Relaxed structures from a DFT study of B on Si's site next to Mg on Si's site in Si3N4 (P63/m)

They can include metastable forms and reference structures, such as a clean host or a free molecule. Learned potentials proposed many of the starting structures, and made any amorphous part.

A periodic cell (BMgN96Si70, charge -3), relaxed in DD-r2SCAN (24.8% exact exchange):
168
Lattice="0 -13.1054 0 11.3496 -6.5527 0 -3.7832 6.5527 11.5686" pbc="T T T"
N 8.578 -15.264 0.713
Si 5.347 -14.627 0.714
Si 9.983 -14.25 0.708
N 5.092 -12.941 0.684
N 1.361 -11.15 0.725
N 8.945 -11.145 0.7
Si 7.335 -10.471 0.695
Si -0.204 -10.428 0.728
N 0.015 -8.728 0.709
N 4.786 -8.706 0.723
N 7.559 -8.749 0.689
Si 1.604 -8.064 0.731
Si 9.128 -8.074 0.746
N 1.412 -6.347 0.718
N 8.973 -6.343 0.737
N 5.161 -4.594 0.727
Si 3.582 -3.911 0.728
N 1.004 -2.159 0.726
N 3.768 -2.206 0.723
Si 2.404 -1.153 0.731
Si 6.191 -7.705 0.806
N 6.441 -10.986 1.962
N 9.97 -13.317 2.145
Si 5.132 -11.954 2.133
N 0.014 -4.359 2.13
N 10.329 -17.438 2.162
Si 7.766 -15.762 2.164
N 6.192 -15.048 2.162
N 2.362 -13.31 2.173
Si 2.189 -11.585 2.181
Si 9.754 -11.583 2.188
N 3.748 -10.913 2.181
Si 4.053 -9.202 2.211
N 2.432 -8.508 2.174
N 9.969 -8.493 2.183
N 6.112 -6.777 2.24
Si 1.369 -5.393 2.163
Si 8.951 -5.379 2.177
Si 5.981 -5.092 2.189
N 2.78 -4.398 2.169
N 7.56 -4.362 2.162
Si 0.18 -2.652 2.176
N 8.574 -15.256 3.612
Si 5.358 -14.589 3.614
Si 9.976 -14.233 3.609
N 5.145 -12.891 3.615
N 1.334 -11.159 3.622
N 9.024 -11.174 3.611
Si -0.222 -10.423 3.623
Mg 7.227 -10.321 3.611
N 0.006 -8.721 3.616
N 4.884 -8.684 3.614
N 7.489 -8.413 3.612
Si 1.598 -8.056 3.612
Si 9.059 -8.002 3.617
B 6.239 -7.658 3.613
N 1.395 -6.338 3.609
N 9.103 -6.261 3.619
N 5.164 -4.551 3.61
Si 3.587 -3.889 3.608
N 1.007 -2.167 3.618
N 3.775 -2.178 3.613
Si 2.397 -1.148 3.621
Si 4.052 -9.202 5.016
N 6.113 -6.777 4.984
Si 5.982 -5.093 5.031
Si -1.596 -5.029 5.033
N 2.78 -4.399 5.045
Si 5.131 -11.954 5.096
Si 2.188 -11.586 5.063
N 3.746 -10.913 5.056
N 2.431 -8.509 5.051
N -1.381 -6.764 5.073
Si 1.369 -5.393 5.055
Si 8.952 -5.379 5.061
N 0.014 -4.359 5.096
N 7.561 -4.363 5.062
Si 0.181 -2.651 5.06
Si 7.765 -2.657 5.058
N -1.381 -1.94 5.051
N 6.192 -1.941 5.065
N 2.362 -0.205 5.07
N -1.02 2.22 5.085
N 6.44 -10.986 5.26
Si 6.192 -7.706 6.418
N 8.579 -15.266 6.51
N 5.09 -12.939 6.546
N 1.358 -11.153 6.522
N 8.944 -11.143 6.521
Si 7.333 -10.471 6.527
Si -0.205 -10.429 6.522
N 0.013 -8.728 6.527
N 4.785 -8.706 6.504
N 7.559 -8.749 6.535
Si 1.602 -8.063 6.491
Si 9.13 -8.075 6.489
Si -1.369 -7.698 6.507
N 1.409 -6.348 6.498
N 8.978 -6.343 6.503
N 5.165 -4.592 6.49
Si 3.585 -3.912 6.485
N 1.004 -2.158 6.511
N 3.77 -2.206 6.501
Si 5.347 -1.521 6.515
Si 2.405 -1.153 6.516
Si 3.999 -9.214 7.933
N 2.414 -8.519 7.949
N 6.174 -6.767 7.914
Si 1.375 -5.406 7.943
Si 5.992 -5.056 7.928
Si -1.583 -5.036 7.95
N 2.778 -4.404 7.926
N 7.574 -4.37 7.947
Si -2.406 1.144 7.947
Si 5.16 -11.964 7.962
N 6.563 -10.968 8.014
N 3.784 -10.922 7.961
N -1.399 -6.759 7.962
N 0.006 -4.368 7.967
Si 0.206 -2.657 7.956
Si 7.773 -2.662 7.953
N -1.37 -1.957 7.95
N 6.196 -1.964 7.959
N 2.372 -0.213 7.971
Si 2.205 1.505 7.96
N -1.012 2.169 7.964
Si 7.364 -10.453 9.421
N -0.002 -8.743 9.407
N 4.794 -8.713 9.389
N 7.569 -8.743 9.408
Si 1.582 -8.067 9.39
Si -1.377 -7.703 9.404
Si 6.197 -7.704 9.365
N 1.391 -6.356 9.382
N -2.402 -4.592 9.413
N 5.168 -4.596 9.374
Si 3.585 -3.906 9.367
N 1.011 -2.166 9.405
N 3.784 -2.193 9.381
Si -2.199 -1.519 9.397
Si 5.362 -1.515 9.409
Si 2.41 -1.155 9.427
N -2.378 0.201 9.396
N 5.176 0.198 9.418
N 1.372 1.953 9.409
Si -0.204 2.654 9.408
N -2.774 4.388 9.402
N 3.787 -10.921 10.843
Si 3.993 -9.213 10.836
N 2.411 -8.52 10.837
N -1.412 -6.763 10.849
N 6.173 -6.762 10.819
Si 1.38 -5.411 10.839
Si 5.982 -5.042 10.838
N 0.006 -4.37 10.848
N 2.784 -4.418 10.776
N 7.572 -4.369 10.826
N -1.365 -1.962 10.843
Si -2.411 1.146 10.842
N -1.009 2.154 10.847
Si 5.16 -11.961 10.86
N 6.554 -10.939 10.864
Si -1.574 -5.042 10.856
Si 0.218 -2.661 10.862
Si 7.767 -2.659 10.853
N 6.194 -1.957 10.854
N 2.386 -0.215 10.876
Si 2.206 1.496 10.86

A periodic cell (BMgN96Si70, net moment 1 μB), relaxed in r2SCAN:
168
Lattice="0 -13.173 0 11.4081 -6.5865 0 -3.8027 6.5865 11.6245" pbc="T T T"
N 8.621 -15.339 0.712
Si 5.391 -14.718 0.712
Si 10.026 -14.327 0.703
N 5.121 -13.009 0.682
N 1.362 -11.209 0.725
N 8.992 -11.232 0.705
Si 7.378 -10.674 0.724
Si -0.218 -10.489 0.714
N -0.002 -8.776 0.704
Si 1.585 -8.111 0.736
N 1.426 -6.39 0.733
N 8.984 -6.377 0.73
N 5.175 -4.618 0.741
Si 3.587 -3.922 0.736
N 1.09 -2.223 0.707
N 3.813 -2.215 0.734
Si 2.444 -1.163 0.725
N 4.797 -8.802 0.75
Si 9.333 -8.059 0.766
Si 6.091 -7.704 0.892
N 7.556 -8.884 1.255
N 10.161 -8.63 2.046
N 6.566 -11.25 2.107
N 7.575 -4.368 2.134
N 10.381 -17.548 2.158
Si 7.808 -15.836 2.168
N 6.231 -15.114 2.173
N 2.393 -13.382 2.186
N 10.003 -13.383 2.163
Si 5.086 -12.107 2.153
Si 2.177 -11.661 2.189
Si 9.87 -11.656 2.161
N 3.781 -10.982 2.2
Si 3.989 -9.271 2.205
N 2.413 -8.574 2.19
Si 1.413 -5.457 2.192
Si 8.973 -5.397 2.213
Si 5.994 -5.029 2.217
N 0.046 -4.424 2.185
N 2.8 -4.424 2.193
Si 0.269 -2.703 2.174
N 5.972 -6.781 2.34
N 7.65 -9.01 2.709
Si 7.385 -10.669 3.476
N 8.617 -15.349 3.627
Si 5.386 -14.702 3.634
Si 10.021 -14.33 3.625
N 5.156 -12.986 3.634
N 1.354 -11.213 3.646
N 8.999 -11.22 3.612
Si -0.235 -10.502 3.639
N -0.008 -8.783 3.63
N 4.83 -8.666 3.633
Si 1.579 -8.121 3.643
N 1.446 -6.401 3.641
N 8.974 -6.217 3.644
N 5.181 -4.522 3.646
Si 3.579 -3.886 3.645
N 3.793 -2.181 3.644
Mg 9.221 -8.103 3.669
B 5.631 -7.423 3.652
N 1.045 -2.205 3.657
Si 2.408 -1.152 3.657
N 6.017 -6.807 4.949
N 6.594 -10.951 4.987
Si 5.175 -12.001 5.053
Si 2.202 -11.653 5.101
N 3.801 -10.96 5.06
Si 4.012 -9.248 5.084
N 2.422 -8.567 5.091
N -1.408 -6.792 5.077
Si 1.406 -5.445 5.087
Si 8.982 -5.401 5.083
Si -1.564 -5.058 5.088
Si 6.004 -5.051 5.068
N 0.033 -4.423 5.083
N 2.795 -4.409 5.096
N 7.579 -4.37 5.135
Si 0.231 -2.693 5.135
Si 7.81 -2.669 5.09
N 6.238 -1.942 5.081
N 2.394 -0.202 5.12
N -1.022 2.218 5.115
N -1.301 -2.084 5.275
N 7.607 -8.751 6.397
Si 6.196 -7.737 6.434
N 8.619 -15.336 6.543
N 5.238 -12.938 6.514
N 8.966 -11.226 6.526
Si 7.41 -10.47 6.474
N 4.819 -8.778 6.528
Si 1.593 -8.106 6.546
Si -1.381 -7.738 6.535
N 1.433 -6.383 6.544
N 9 -6.364 6.548
N 5.175 -4.614 6.533
Si 3.599 -3.9 6.544
Si 5.411 -1.496 6.531
N 1.38 -11.208 6.566
Si -0.206 -10.491 6.557
N 0.005 -8.773 6.553
Si 9.237 -8.094 6.551
N 1.086 -2.215 6.589
N 3.829 -2.182 6.57
Si 2.437 -1.158 6.58
N 6.592 -10.965 7.942
N 6.194 -6.801 7.924
Si 5.198 -11.998 7.972
N 3.804 -10.979 7.986
Si 4.014 -9.265 7.983
N 2.43 -8.565 7.993
N -1.403 -6.793 7.992
Si 1.379 -5.422 7.984
Si -1.599 -5.07 7.985
Si 6.02 -5.074 7.968
N -0.007 -4.386 7.996
N 2.787 -4.4 7.999
N 7.603 -4.385 8.01
Si 0.206 -2.664 8.006
Si 7.813 -2.671 7.994
N -1.374 -1.953 8.042
N 6.227 -1.957 7.99
Si -2.422 1.158 7.996
Si 2.218 1.507 8.018
N -1.013 2.177 8.01
N 2.417 -0.218 8.052
Si 7.393 -10.492 9.415
N 4.825 -8.763 9.429
N 7.606 -8.779 9.409
Si 1.591 -8.111 9.439
Si -1.382 -7.748 9.444
Si 6.226 -7.741 9.394
N 1.406 -6.383 9.43
N -2.44 -4.627 9.438
N 5.18 -4.63 9.429
Si 3.603 -3.925 9.443
Si 5.398 -1.502 9.44
N 5.218 0.219 9.428
N -2.793 4.416 9.449
N 0.003 -8.792 9.454
N 1.017 -2.179 9.48
Si -2.214 -1.506 9.463
Si 2.416 -1.169 9.514
N -2.406 0.214 9.459
N 1.379 1.933 9.479
Si -0.204 2.66 9.462
N 3.808 -2.204 9.565
Si 5.187 -12.015 10.893
N 3.805 -10.982 10.888
N 6.585 -10.992 10.877
Si 4.019 -9.263 10.884
N 2.435 -8.56 10.887
N -1.409 -6.797 10.896
N 6.203 -6.8 10.862
Si 1.34 -5.45 10.88
Si -1.612 -5.078 10.895
Si 6.029 -5.081 10.87
N -0.019 -4.395 10.9
N 2.771 -4.428 10.888
N 7.605 -4.391 10.909
Si 0.187 -2.685 10.906
Si 7.824 -2.678 10.91
N -1.383 -1.973 10.915
N 6.215 -1.965 10.886
Si -2.42 1.154 10.909
Si 2.222 1.508 10.937
N -1.015 2.162 10.909
N 2.418 -0.248 11.015

A periodic cell (BMgN96Si70, charge -2, net moment 1 μB), relaxed in r2SCAN:
168
Lattice="0 -13.173 0 11.4081 -6.5865 0 -3.8027 6.5865 11.6245" pbc="T T T"
N 8.622 -15.343 0.716
Si 5.374 -14.703 0.716
Si 10.034 -14.326 0.71
N 5.118 -13.008 0.688
N 1.369 -11.208 0.729
N 8.993 -11.203 0.705
Si -0.202 -10.482 0.728
Si 7.374 -10.539 0.703
N 0.015 -8.773 0.708
N 4.808 -8.747 0.727
Si 1.611 -8.105 0.733
Si 9.183 -8.105 0.742
N 1.419 -6.38 0.722
N 9.021 -6.372 0.739
N 5.185 -4.635 0.737
Si 3.6 -3.935 0.733
N 1.005 -2.164 0.731
N 3.789 -2.221 0.727
Si 2.419 -1.158 0.733
N 7.602 -8.794 0.777
Si 6.214 -7.746 0.807
N 6.465 -11.041 1.973
Si 5.15 -12.02 2.142
N 0.016 -4.381 2.139
N 10.385 -17.532 2.173
Si 7.804 -15.838 2.174
N 6.222 -15.128 2.173
N 2.378 -13.377 2.184
N 10.02 -13.387 2.155
Si 2.198 -11.645 2.192
Si 9.812 -11.649 2.196
N 3.767 -10.966 2.197
Si 4.065 -9.25 2.216
N 2.445 -8.549 2.185
N 10.019 -8.532 2.196
Si 1.378 -5.424 2.174
Si 8.999 -5.394 2.179
Si 6.015 -5.113 2.203
N 2.793 -4.421 2.181
N 7.598 -4.385 2.174
Si 0.193 -2.672 2.186
N 6.156 -6.824 2.269
N 8.617 -15.336 3.629
Si 5.385 -14.666 3.631
Si 10.027 -14.308 3.626
N 5.172 -12.958 3.632
N 1.339 -11.218 3.64
N 9.084 -11.224 3.627
Si -0.219 -10.475 3.64
Mg 7.274 -10.453 3.628
N 0.006 -8.766 3.632
N 4.908 -8.711 3.631
N 7.512 -8.469 3.631
Si 1.604 -8.096 3.629
Si 9.186 -8.009 3.635
B 6.177 -7.672 3.63
N 1.401 -6.371 3.627
N 9.132 -6.29 3.636
N 5.187 -4.586 3.627
Si 3.602 -3.909 3.626
N 1.01 -2.171 3.636
N 3.795 -2.191 3.632
Si 2.414 -1.151 3.639
Si 4.064 -9.25 5.045
N 6.156 -6.824 4.99
Si 5.149 -12.02 5.121
Si 2.197 -11.646 5.089
N 3.765 -10.966 5.075
N 2.444 -8.55 5.074
N -1.389 -6.799 5.096
Si 1.379 -5.423 5.081
Si 8.999 -5.394 5.093
Si -1.596 -5.061 5.059
Si 6.016 -5.114 5.052
N 0.016 -4.381 5.121
N 2.793 -4.421 5.07
N 7.599 -4.385 5.085
Si 0.194 -2.671 5.085
Si 7.804 -2.665 5.083
N 6.222 -1.954 5.09
N -1.388 -1.945 5.073
N 2.379 -0.205 5.096
N -1.023 2.227 5.108
N 6.465 -11.041 5.283
N 8.622 -15.345 6.541
N 8.993 -11.199 6.548
N 7.602 -8.793 6.483
N 4.807 -8.748 6.534
Si 1.609 -8.104 6.524
Si 9.185 -8.106 6.527
Si -1.376 -7.739 6.539
Si 6.214 -7.747 6.452
N 1.417 -6.381 6.531
N 9.023 -6.372 6.534
N 5.189 -4.634 6.516
Si 3.602 -3.935 6.518
N 1.006 -2.162 6.541
N 3.79 -2.22 6.539
Si 5.374 -1.529 6.547
Si 2.421 -1.158 6.549
N 5.117 -13.007 6.577
N 1.366 -11.213 6.554
Si -0.203 -10.483 6.555
Si 7.373 -10.538 6.553
N 0.013 -8.774 6.555
N 6.213 -6.806 7.945
Si 5.187 -12.024 7.998
N 3.804 -10.978 7.997
N 6.598 -11.017 8.046
Si 4.016 -9.261 7.974
N 2.427 -8.563 7.987
N -1.406 -6.794 7.999
Si 1.383 -5.434 7.982
Si -1.59 -5.065 7.989
Si 6.025 -5.084 7.965
N 0.007 -4.39 8.004
N 2.793 -4.424 7.966
N 7.613 -4.393 7.984
Si 0.208 -2.672 7.994
Si 7.813 -2.675 7.992
N -1.38 -1.968 7.985
N 6.226 -1.977 7.998
N 2.388 -0.215 8.013
Si -2.417 1.154 7.99
Si 2.217 1.512 8
N -1.016 2.179 8.003
N 4.818 -8.757 9.433
N 7.609 -8.788 9.428
Si 1.59 -8.108 9.436
Si -1.383 -7.743 9.449
Si 6.228 -7.745 9.409
N 1.402 -6.388 9.429
N 5.194 -4.626 9.417
Si 3.605 -3.928 9.414
Si -2.21 -1.524 9.442
N -2.389 0.202 9.441
N -2.79 4.412 9.448
Si 7.405 -10.508 9.463
N -0.002 -8.788 9.451
N -2.414 -4.616 9.457
N 1.014 -2.173 9.45
N 3.805 -2.205 9.451
Si 5.391 -1.521 9.453
Si 2.423 -1.162 9.474
N 5.209 0.201 9.461
N 1.379 1.957 9.458
Si -0.203 2.668 9.455
N 2.798 -4.433 10.834
Si 5.189 -12.017 10.907
N 3.807 -10.978 10.897
N 6.589 -10.993 10.913
Si 4.013 -9.259 10.889
N 2.423 -8.566 10.89
N -1.418 -6.797 10.901
N 6.206 -6.798 10.869
Si 1.387 -5.438 10.891
Si -1.582 -5.069 10.908
Si 6.014 -5.071 10.888
N 0.006 -4.391 10.903
N 7.61 -4.392 10.88
Si 0.215 -2.675 10.911
Si 7.809 -2.675 10.904
N -1.373 -1.972 10.894
N 6.223 -1.97 10.909
N 2.408 -0.22 10.937
Si -2.422 1.152 10.896
Si 2.22 1.503 10.914
N -1.014 2.164 10.901

A periodic cell (BMgN96Si70, charge -3), relaxed in r2SCAN:
168
Lattice="0 -13.173 0 11.4081 -6.5865 0 -3.8027 6.5865 11.6245" pbc="T T T"
N 8.622 -15.342 0.716
Si 5.375 -14.702 0.716
Si 10.034 -14.324 0.712
N 5.119 -13.008 0.687
N 1.368 -11.207 0.729
N 8.99 -11.203 0.704
Si -0.205 -10.482 0.732
Si 7.372 -10.526 0.698
N 0.015 -8.773 0.713
N 4.811 -8.75 0.727
N 7.597 -8.795 0.694
Si 1.612 -8.105 0.735
N 1.42 -6.38 0.721
N 9.02 -6.376 0.741
N 5.187 -4.617 0.73
Si 3.601 -3.932 0.731
N 1.009 -2.169 0.729
N 3.788 -2.217 0.726
Si 2.416 -1.159 0.734
Si 9.175 -8.116 0.751
Si 6.223 -7.744 0.809
N 6.475 -11.043 1.973
Si 5.159 -12.015 2.143
N 0.014 -4.382 2.14
N 10.382 -17.529 2.173
Si 7.805 -15.842 2.175
N 6.224 -15.125 2.172
N 2.373 -13.378 2.184
N 10.021 -13.385 2.156
Si 2.201 -11.645 2.192
Si 9.804 -11.643 2.2
N 3.768 -10.97 2.191
Si 4.073 -9.249 2.222
N 2.445 -8.552 2.184
N 10.02 -8.537 2.194
Si 1.376 -5.421 2.174
Si 8.997 -5.406 2.188
Si 6.012 -5.119 2.199
N 2.794 -4.422 2.179
N 7.599 -4.384 2.172
Si 0.181 -2.666 2.187
N 6.144 -6.812 2.251
N 8.617 -15.334 3.629
Si 5.386 -14.664 3.631
Si 10.027 -14.307 3.627
N 5.173 -12.956 3.632
N 1.34 -11.217 3.64
N 9.068 -11.232 3.628
Si -0.223 -10.477 3.64
Mg 7.264 -10.374 3.629
N 0.006 -8.766 3.634
N 4.91 -8.73 3.631
N 7.527 -8.456 3.629
Si 1.606 -8.098 3.629
Si 9.105 -8.043 3.635
B 6.275 -7.697 3.63
N 1.402 -6.371 3.626
N 9.151 -6.293 3.637
N 5.191 -4.576 3.627
Si 3.606 -3.909 3.625
N 1.012 -2.177 3.636
N 3.795 -2.189 3.63
Si 2.409 -1.154 3.639
Si 4.072 -9.25 5.039
N 6.145 -6.813 5.007
Si 5.158 -12.015 5.122
Si 2.199 -11.646 5.088
N 3.766 -10.97 5.08
N 2.444 -8.553 5.075
N -1.388 -6.798 5.098
Si 1.376 -5.421 5.079
Si 8.998 -5.407 5.085
Si -1.604 -5.055 5.057
Si 6.013 -5.119 5.056
N 0.014 -4.381 5.12
N 2.795 -4.422 5.07
N 7.6 -4.385 5.087
Si 0.182 -2.665 5.085
Si 7.805 -2.67 5.083
N -1.388 -1.95 5.076
N 6.225 -1.951 5.09
N 2.373 -0.206 5.095
N -1.026 2.231 5.11
N 6.474 -11.042 5.285
N 8.623 -15.343 6.542
N 4.81 -8.75 6.535
Si 1.611 -8.105 6.523
Si 9.177 -8.117 6.52
Si -1.376 -7.737 6.538
Si 6.223 -7.745 6.45
N 1.417 -6.381 6.529
N 9.024 -6.376 6.534
N 5.191 -4.616 6.522
Si 3.603 -3.932 6.517
N 1.009 -2.168 6.543
N 3.789 -2.217 6.533
Si 5.374 -1.528 6.546
Si 2.418 -1.159 6.547
N 5.117 -13.006 6.578
N 1.365 -11.211 6.553
N 8.99 -11.201 6.551
Si -0.206 -10.483 6.553
Si 7.371 -10.525 6.559
N 0.013 -8.773 6.558
N 7.598 -8.795 6.565
Si 5.186 -12.026 8.001
N 3.803 -10.979 7.999
Si 4.02 -9.261 7.971
N 2.428 -8.563 7.987
N -1.406 -6.794 8
N 6.205 -6.802 7.953
Si 1.382 -5.434 7.981
Si -1.592 -5.062 7.988
Si 6.023 -5.082 7.967
N 0.006 -4.39 8.005
N 2.792 -4.427 7.964
N 7.613 -4.392 7.986
Si 0.207 -2.671 7.994
Si 7.813 -2.676 7.991
N -1.377 -1.967 7.988
N 6.229 -1.974 7.998
N 2.383 -0.213 8.009
Si -2.419 1.15 7.985
Si 2.216 1.513 7.998
N -1.018 2.179 8.002
N 6.596 -11.025 8.053
N 4.819 -8.758 9.434
Si 1.591 -8.109 9.435
Si -1.384 -7.742 9.449
Si 6.229 -7.743 9.411
N 1.398 -6.39 9.427
N 5.194 -4.62 9.419
Si 3.603 -3.926 9.412
N 3.803 -2.205 9.427
Si -2.21 -1.527 9.442
N -2.389 0.202 9.441
N -2.788 4.411 9.447
Si 7.401 -10.507 9.467
N -0.002 -8.788 9.452
N 7.608 -8.788 9.453
N -2.415 -4.615 9.459
N 1.016 -2.176 9.451
Si 5.39 -1.523 9.455
Si 2.422 -1.16 9.473
N 5.203 0.199 9.464
N 1.379 1.963 9.454
Si -0.205 2.668 9.453
N 2.798 -4.441 10.828
Si 5.186 -12.023 10.914
N 3.806 -10.978 10.895
N 6.587 -10.996 10.917
Si 4.014 -9.261 10.889
N 2.424 -8.563 10.889
N -1.42 -6.797 10.901
N 6.204 -6.796 10.872
Si 1.387 -5.439 10.89
Si -1.583 -5.068 10.908
Si 6.012 -5.068 10.891
N 0.006 -4.392 10.9
N 7.61 -4.391 10.879
Si 0.219 -2.674 10.915
Si 7.807 -2.673 10.905
N -1.371 -1.972 10.895
N 6.227 -1.968 10.907
N 2.397 -0.215 10.928
Si -2.423 1.152 10.895
Si 2.218 1.504 10.913
N -1.014 2.164 10.899
